Mo3Ti5 (P4/mmm), -2.25% uniaxial deformation along [001]; PBEsol; mean atomic volume 15.7 Å3/atom